Ac2NiPd [C2/m]
functional: DFT-r2SCAN
net spin moment: 0.0 μ_B/atom

WO3 [P4/nmm]
functional: DFT-HSE06
net spin moment: 0.0 μ_B/atom